Relaxed structures from a DFT study of SiMeCl3 adsorbed on bare monoclinic ZrO2(-111)

They can include metastable forms and reference structures, such as a clean host or a free molecule. Learned potentials proposed many of the starting structures, and made any amorphous part.

A slab (CCl3H3O72SiZr36), relaxed in r2SCAN+rVV10 with the first 36 atoms held:
116
Lattice="11.9703 0 0 -4.9808 11.1149 0 0 0 30" pbc="T T F"
O 8.003 3.232 5
O 2.352 6.937 5
O -3.298 10.642 5
O 10.682 0.442 5.446
O 5.032 4.147 5.446
O -0.619 7.852 5.446
O 4.436 0.532 5.537
O -1.214 4.237 5.537
O 5.106 7.942 5.537
O 8.232 0.659 5.926
Zr 9.528 2.347 5.899
O 2.582 4.364 5.926
Zr 3.877 6.052 5.899
O -3.069 8.069 5.926
Zr -1.773 9.757 5.899
O 1.8 2.027 6.142
O 8.12 5.732 6.142
O 2.47 9.437 6.142
Zr 3.832 2.599 6.155
Zr -1.819 6.304 6.155
Zr 4.501 10.009 6.155
Zr 6.307 0.128 6.431
Zr 0.589 0.353 6.428
Zr 0.657 3.833 6.431
Zr 6.909 4.058 6.428
Zr 6.976 7.538 6.431
Zr 1.258 7.763 6.428
O 5.876 2.143 6.948
O 0.226 5.848 6.948
O 6.546 9.553 6.948
O -0.562 2.257 7.149
O 5.758 5.962 7.149
O 0.108 9.667 7.149
O 8.593 3.098 7.498
O 2.943 6.803 7.498
O -2.708 10.508 7.498
O 3.772 2.966 8.138
O -1.873 6.668 8.128
O 4.449 10.379 8.139
O 6.702 0.218 8.512
O 1.045 3.912 8.516
O 7.361 7.632 8.507
O 0.25 0.318 8.733
O 6.557 4.01 8.738
O 0.911 7.717 8.744
Zr 5.54 2.072 9.042
Zr 6.206 9.482 9.048
Zr -0.091 5.774 9.055
O 4.252 0.468 9.168
O -1.396 4.17 9.196
O 4.914 7.89 9.193
Zr -0.292 2.301 9.301
Zr 6.04 6.017 9.303
Zr 0.407 9.704 9.302
Zr 8.61 3.616 9.502
Zr 2.956 7.308 9.536
Zr -2.669 11.005 9.484
O 9.739 1.73 9.61
O 4.102 5.429 9.607
O -1.544 9.13 9.63
Zr -2.855 7.533 9.738
Zr 8.45 0.126 9.764
Zr 2.8 3.871 9.766
O 1.788 1.889 10.074
O 8.084 5.602 10.063
O 2.469 9.303 10.075
O 7.302 1.99 10.301
O 1.655 5.683 10.294
O -3.994 9.406 10.284
O -1.151 6.58 10.636
O 4.544 2.913 10.658
O 5.257 10.375 10.665
O 6.078 6.589 11.317
O 0.477 10.313 11.296
O -0.232 2.799 11.366
O 8.962 3.651 11.637
O -2.362 11.081 11.626
O 3.285 7.34 11.672
O -3.178 7.492 11.841
O 8.136 0.066 11.868
O 2.435 3.756 11.876
Zr 1.564 1.78 12.221
O 0.813 7.615 12.286
Zr 7.706 2.062 12.375
Zr 7.719 5.597 12.367
Zr 2.13 9.222 12.389
Zr -3.609 9.486 12.363
Zr 2.067 5.797 12.483
O 0.275 0.224 12.631
Zr 4.555 3.299 12.627
O 6.587 3.871 12.569
Zr -1.128 7.042 12.596
Zr 5.222 10.742 12.644
Zr -1.287 3.641 12.858
O 0.108 5.242 12.912
O 6.473 8.982 12.918
Zr -0.471 10.957 12.912
O 5.819 1.54 12.979
Zr 5.096 7.27 12.963
O 4.108 5.254 13.061
O -1.727 9.095 13.238
O 9.609 1.718 13.258
O -2.354 5.475 13.296
O 4.041 9.22 13.303
O 3.312 1.73 13.36
O 6.665 6.386 13.818
O 1.002 10.01 13.807
O 0.459 2.646 13.903
Cl 2.494 6.952 14.734
Si 0.284 2.481 15.486
Cl -1.418 3.654 15.825
Cl -0.206 0.542 15.97
H 1.903 4.119 16.246
H 2.571 2.474 16.272
C 1.688 3.076 16.497
H 1.478 3.003 17.564

A slab (CCl3H3O72SiZr36), relaxed in r2SCAN+rVV10 with the first 36 atoms held:
116
Lattice="11.9703 0 0 -4.9808 11.1149 0 0 0 30" pbc="T T F"
O 8.003 3.232 5
O 2.352 6.937 5
O -3.298 10.642 5
O 10.682 0.442 5.446
O 5.032 4.147 5.446
O -0.619 7.852 5.446
O 4.436 0.532 5.537
O -1.214 4.237 5.537
O 5.106 7.942 5.537
O 8.232 0.659 5.926
Zr 9.528 2.347 5.899
O 2.582 4.364 5.926
Zr 3.877 6.052 5.899
O -3.069 8.069 5.926
Zr -1.773 9.757 5.899
O 1.8 2.027 6.142
O 8.12 5.732 6.142
O 2.47 9.437 6.142
Zr 3.832 2.599 6.155
Zr -1.819 6.304 6.155
Zr 4.501 10.009 6.155
Zr 6.307 0.128 6.431
Zr 0.589 0.353 6.428
Zr 0.657 3.833 6.431
Zr 6.909 4.058 6.428
Zr 6.976 7.538 6.431
Zr 1.258 7.763 6.428
O 5.876 2.143 6.948
O 0.226 5.848 6.948
O 6.546 9.553 6.948
O -0.562 2.257 7.149
O 5.758 5.962 7.149
O 0.108 9.667 7.149
O 8.593 3.098 7.498
O 2.943 6.803 7.498
O -2.708 10.508 7.498
O 3.773 2.953 8.135
O -1.88 6.658 8.137
O 4.45 10.383 8.135
O 6.697 0.218 8.513
O 1.044 3.914 8.514
O 7.367 7.628 8.512
O 0.242 0.312 8.741
O 6.561 4.01 8.729
O 0.913 7.719 8.742
Zr 5.54 2.063 9.044
Zr -0.106 5.781 9.038
Zr 6.22 9.482 9.063
O 4.25 0.471 9.202
O -1.395 4.171 9.207
O 4.919 7.883 9.172
Zr -0.285 2.297 9.314
Zr 6.045 6.005 9.28
Zr 0.395 9.716 9.316
Zr 8.614 3.617 9.5
Zr 2.97 7.325 9.518
Zr -2.686 10.986 9.502
O 9.748 1.727 9.633
O 4.093 5.431 9.604
O -1.555 9.129 9.592
Zr 2.808 3.852 9.741
Zr 8.456 0.116 9.759
Zr -2.863 7.553 9.773
O 1.79 1.878 10.081
O 8.091 5.6 10.063
O 2.449 9.307 10.076
O 7.303 1.989 10.294
O 1.649 5.689 10.291
O -3.991 9.401 10.301
O 4.571 2.951 10.651
O -1.092 6.628 10.652
O 5.195 10.306 10.662
O 6.064 6.552 11.294
O 0.436 10.243 11.336
O -0.207 2.838 11.366
O 8.934 3.669 11.639
O 3.275 7.343 11.646
O -2.356 11.075 11.652
O 2.461 3.748 11.835
O 8.125 0.06 11.874
O -3.224 7.477 11.862
Zr 1.548 1.75 12.245
O 0.186 0.221 12.375
Zr 7.669 2.065 12.359
Zr 7.738 5.592 12.359
Zr 2.052 5.753 12.372
Zr 2.103 9.255 12.382
Zr -3.571 9.498 12.47
Zr 4.537 3.338 12.625
O 6.561 3.89 12.596
Zr -1.096 6.99 12.616
O 0.936 7.534 12.661
Zr 5.197 10.732 12.653
O 5.785 1.552 12.941
Zr -1.302 3.609 12.856
Zr 5.135 7.304 12.896
O 6.457 8.986 12.905
O 0.152 5.149 12.958
O -1.528 8.944 12.997
Zr -0.526 10.944 12.996
O 9.581 1.721 13.199
O 3.341 1.825 13.3
O 3.913 5.365 13.263
O -2.344 5.457 13.307
O 3.989 9.158 13.349
O 6.645 6.383 13.796
O 1.033 10.065 13.834
O 0.35 2.464 13.956
Cl -2.867 10.653 14.735
Si -0.111 2.052 15.435
Cl 10.881 0.213 15.544
Cl 10.347 3.484 15.77
H 1.904 1.48 16.679
C 1.101 2.206 16.799
H 1.523 3.214 16.785
H 0.612 2.046 17.76

A slab (CCl3H3O72SiZr36), relaxed in r2SCAN+rVV10 with the first 36 atoms held:
116
Lattice="11.9703 0 0 -4.9808 11.1149 0 0 0 30" pbc="T T F"
O 8.003 3.232 5
O 2.352 6.937 5
O -3.298 10.642 5
O 10.682 0.442 5.446
O 5.032 4.147 5.446
O -0.619 7.852 5.446
O 4.436 0.532 5.537
O -1.214 4.237 5.537
O 5.106 7.942 5.537
O 8.232 0.659 5.926
Zr 9.528 2.347 5.899
O 2.582 4.364 5.926
Zr 3.877 6.052 5.899
O -3.069 8.069 5.926
Zr -1.773 9.757 5.899
O 1.8 2.027 6.142
O 8.12 5.732 6.142
O 2.47 9.437 6.142
Zr 3.832 2.599 6.155
Zr -1.819 6.304 6.155
Zr 4.501 10.009 6.155
Zr 6.307 0.128 6.431
Zr 0.589 0.353 6.428
Zr 0.657 3.833 6.431
Zr 6.909 4.058 6.428
Zr 6.976 7.538 6.431
Zr 1.258 7.763 6.428
O 5.876 2.143 6.948
O 0.226 5.848 6.948
O 6.546 9.553 6.948
O -0.562 2.257 7.149
O 5.758 5.962 7.149
O 0.108 9.667 7.149
O 8.593 3.098 7.498
O 2.943 6.803 7.498
O -2.708 10.508 7.498
O 3.769 2.932 8.136
O -1.877 6.654 8.138
O 4.44 10.361 8.14
O 6.692 0.208 8.519
O 1.039 3.921 8.506
O 7.361 7.621 8.513
O 0.24 0.299 8.735
O 6.561 4.004 8.735
O 0.915 7.72 8.738
Zr -0.114 5.771 9.049
Zr 6.207 9.48 9.049
Zr 5.552 2.068 9.057
O -1.406 4.18 9.213
O 4.928 7.879 9.221
O 4.264 0.467 9.268
Zr -0.272 2.292 9.282
Zr 6.045 5.99 9.291
Zr 0.383 9.702 9.324
Zr 8.609 3.595 9.531
Zr 2.968 7.3 9.494
Zr -2.686 11.008 9.513
O 9.747 1.722 9.598
O 4.078 5.434 9.568
O -1.574 9.127 9.58
Zr 2.798 3.836 9.748
Zr 8.453 0.147 9.764
Zr -2.855 7.527 9.757
O 1.787 1.881 10.063
O 8.098 5.584 10.07
O 2.458 9.299 10.083
O 7.299 1.971 10.311
O 1.646 5.692 10.291
O -4.002 9.388 10.298
O 4.58 3.006 10.639
O -1.073 6.669 10.665
O 5.235 10.356 10.665
O -0.227 2.837 11.282
O 6.042 6.431 11.328
O 0.389 10.062 11.387
O 3.242 7.356 11.64
O 8.855 3.624 11.682
O -2.376 11.034 11.669
O 2.468 3.768 11.838
O -3.212 7.43 11.846
O 8.104 0.027 11.863
Zr 2.169 9.18 12.28
Zr 1.412 1.849 12.362
Zr 7.749 5.506 12.388
Zr 2.031 5.768 12.38
Zr -3.622 9.441 12.376
Zr 7.681 2.018 12.462
O 0.241 0.148 12.634
Zr 4.509 3.29 12.626
Zr -1.139 7.002 12.649
Zr 5.193 10.706 12.647
O 5.672 1.463 12.67
O 0.921 7.587 12.745
O 6.544 3.81 12.772
Zr -1.187 3.55 12.883
O 0.117 5.246 12.862
Zr 5.141 7.226 12.932
O 6.434 8.924 12.886
Zr -0.618 11.002 12.917
O 9.706 1.646 13.108
O -1.742 9.015 13.229
O 3.282 1.78 13.312
O -2.334 5.448 13.344
O 3.899 5.381 13.267
O 3.976 9.134 13.348
O 0.344 2.679 13.786
O 6.667 6.357 13.815
O 1.131 10.141 13.88
Cl 7.673 1.008 15.053
H 1.922 8.014 15.19
Si 1.337 10.418 15.553
Cl -0.81 10.986 15.572
C 1.973 8.724 16.015
H 3.008 8.82 16.351
H 1.404 8.344 16.864
Cl 6.416 0.008 17.606

A slab (CCl3H3O72SiZr36), relaxed in r2SCAN+rVV10 with the first 36 atoms held:
116
Lattice="11.9703 0 0 -4.9808 11.1149 0 0 0 30" pbc="T T F"
O 8.003 3.232 5
O 2.352 6.937 5
O -3.298 10.642 5
O 10.682 0.442 5.446
O 5.032 4.147 5.446
O -0.619 7.852 5.446
O 4.436 0.532 5.537
O -1.214 4.237 5.537
O 5.106 7.942 5.537
O 8.232 0.659 5.926
Zr 9.528 2.347 5.899
O 2.582 4.364 5.926
Zr 3.877 6.052 5.899
O -3.069 8.069 5.926
Zr -1.773 9.757 5.899
O 1.8 2.027 6.142
O 8.12 5.732 6.142
O 2.47 9.437 6.142
Zr 3.832 2.599 6.155
Zr -1.819 6.304 6.155
Zr 4.501 10.009 6.155
Zr 6.307 0.128 6.431
Zr 0.589 0.353 6.428
Zr 0.657 3.833 6.431
Zr 6.909 4.058 6.428
Zr 6.976 7.538 6.431
Zr 1.258 7.763 6.428
O 5.876 2.143 6.948
O 0.226 5.848 6.948
O 6.546 9.553 6.948
O -0.562 2.257 7.149
O 5.758 5.962 7.149
O 0.108 9.667 7.149
O 8.593 3.098 7.498
O 2.943 6.803 7.498
O -2.708 10.508 7.498
O 3.77 2.951 8.14
O -1.881 6.637 8.136
O 4.442 10.359 8.138
O 6.691 0.211 8.513
O 1.041 3.913 8.519
O 7.359 7.626 8.507
O 0.246 0.31 8.738
O 6.56 4.004 8.735
O 0.911 7.709 8.735
Zr 5.537 2.07 9.049
Zr 6.206 9.476 9.049
Zr -0.098 5.773 9.057
O 4.258 0.469 9.221
O 4.914 7.885 9.213
Zr -0.286 2.292 9.324
O -1.386 4.171 9.268
Zr 6.047 5.997 9.282
Zr 0.394 9.695 9.291
Zr 8.615 3.598 9.513
Zr 2.958 7.3 9.531
Zr -2.682 11.005 9.495
O 9.727 1.718 9.58
O 4.096 5.427 9.598
O -1.572 9.14 9.568
Zr -2.853 7.541 9.748
Zr 8.446 0.117 9.758
Zr 2.803 3.852 9.764
O 1.788 1.889 10.084
O 8.107 5.586 10.063
O 2.448 9.289 10.07
O 7.298 1.978 10.298
O 1.649 5.676 10.31
O -4.005 9.397 10.291
O -1.071 6.711 10.639
O 4.565 2.946 10.665
O 5.247 10.374 10.666
O 6.093 6.543 11.282
O 0.392 10.136 11.328
O -0.281 2.651 11.387
O -2.408 11.061 11.64
O 8.925 3.624 11.668
O 3.205 7.329 11.682
O 8.088 0.02 11.846
O -3.182 7.473 11.838
O 2.454 3.732 11.863
Zr 1.499 1.77 12.281
Zr 7.679 2.031 12.376
Zr 7.732 5.554 12.362
Zr 2.099 9.211 12.388
Zr -3.619 9.472 12.38
Zr 2.03 5.724 12.461
Zr 4.524 3.296 12.647
O 6.56 3.853 12.633
Zr -1.142 6.996 12.625
Zr 5.181 10.707 12.65
O 0.252 0.178 12.748
O 0.021 5.168 12.668
O 0.893 7.515 12.771
O 5.764 1.514 12.887
Zr -1.288 3.593 12.916
Zr 5.133 7.256 12.883
O 6.437 8.951 12.862
Zr -0.509 10.931 12.932
O 4.056 5.351 13.108
O 9.558 1.605 13.228
O 3.306 1.725 13.349
O -2.368 5.485 13.312
O -1.751 9.085 13.267
O 3.986 9.153 13.343
O 6.664 6.383 13.786
O 1.017 10.061 13.815
O 0.462 2.735 13.882
Cl 2.018 4.727 15.054
H 1.299 0.623 15.194
Si 0.668 3.018 15.553
Cl -1.483 3.574 15.571
C 1.315 1.331 16.023
H 2.336 1.438 16.397
H 0.723 0.941 16.853
Cl 0.759 3.729 17.605

A slab (CCl3H3O72SiZr36), relaxed in r2SCAN+rVV10 with the first 36 atoms held:
116
Lattice="11.9703 0 0 -4.9808 11.1149 0 0 0 30" pbc="T T F"
O 8.003 3.232 5
O 2.352 6.937 5
O -3.298 10.642 5
O 10.682 0.442 5.446
O 5.032 4.147 5.446
O -0.619 7.852 5.446
O 4.436 0.532 5.537
O -1.214 4.237 5.537
O 5.106 7.942 5.537
O 8.232 0.659 5.926
Zr 9.528 2.347 5.899
O 2.582 4.364 5.926
Zr 3.877 6.052 5.899
O -3.069 8.069 5.926
Zr -1.773 9.757 5.899
O 1.8 2.027 6.142
O 8.12 5.732 6.142
O 2.47 9.437 6.142
Zr 3.832 2.599 6.155
Zr -1.819 6.304 6.155
Zr 4.501 10.009 6.155
Zr 6.307 0.128 6.431
Zr 0.589 0.353 6.428
Zr 0.657 3.833 6.431
Zr 6.909 4.058 6.428
Zr 6.976 7.538 6.431
Zr 1.258 7.763 6.428
O 5.876 2.143 6.948
O 0.226 5.848 6.948
O 6.546 9.553 6.948
O -0.562 2.257 7.149
O 5.758 5.962 7.149
O 0.108 9.667 7.149
O 8.593 3.098 7.498
O 2.943 6.803 7.498
O -2.708 10.508 7.498
O 3.773 2.952 8.135
O -1.88 6.658 8.137
O 4.45 10.383 8.135
O 6.697 0.218 8.513
O 1.044 3.914 8.514
O 7.367 7.628 8.512
O 0.242 0.312 8.741
O 6.56 4.01 8.729
O 0.912 7.719 8.742
Zr 5.54 2.063 9.044
Zr -0.106 5.781 9.038
Zr 6.22 9.482 9.063
O 4.25 0.47 9.202
O -1.395 4.171 9.208
O 4.919 7.883 9.172
Zr -0.285 2.297 9.314
Zr 6.045 6.005 9.28
Zr 0.394 9.715 9.316
Zr 8.614 3.617 9.5
Zr 2.97 7.325 9.518
Zr -2.686 10.986 9.502
O 9.748 1.727 9.633
O 4.093 5.43 9.603
O -1.555 9.128 9.591
Zr 2.808 3.852 9.741
Zr 8.456 0.116 9.759
Zr -2.864 7.553 9.773
O 1.79 1.878 10.081
O 8.091 5.6 10.063
O 2.449 9.307 10.075
O 7.302 1.989 10.294
O 1.649 5.689 10.291
O -3.991 9.4 10.301
O 4.571 2.951 10.65
O -1.092 6.628 10.652
O 5.194 10.306 10.661
O 6.063 6.549 11.295
O 0.436 10.242 11.336
O -0.208 2.837 11.367
O 8.933 3.669 11.639
O 3.274 7.343 11.646
O -2.356 11.075 11.652
O 2.46 3.748 11.835
O 8.124 0.059 11.873
O -3.224 7.476 11.862
Zr 1.547 1.749 12.246
O 0.186 0.22 12.375
Zr 7.668 2.064 12.359
Zr 7.738 5.592 12.36
Zr 2.051 5.753 12.372
Zr 2.102 9.254 12.383
Zr -3.571 9.498 12.47
Zr 4.536 3.337 12.625
O 6.561 3.889 12.597
Zr -1.096 6.989 12.617
O 0.936 7.533 12.662
Zr 5.196 10.731 12.653
O 5.784 1.55 12.939
Zr -1.303 3.608 12.856
Zr 5.134 7.303 12.896
O 6.456 8.985 12.903
O 0.152 5.148 12.957
O -1.529 8.944 12.997
Zr -0.526 10.944 12.996
O 9.581 1.72 13.198
O 3.34 1.825 13.3
O 3.912 5.365 13.263
O -2.344 5.456 13.308
O 3.989 9.158 13.349
O 6.644 6.383 13.797
O 1.032 10.065 13.835
O 0.348 2.462 13.957
Cl -2.866 10.656 14.734
Si -0.115 2.048 15.435
Cl 10.88 0.208 15.541
Cl 10.342 3.479 15.768
H 1.905 1.482 16.672
C 1.097 2.201 16.799
H 1.509 3.212 16.797
H 0.609 2.026 17.759
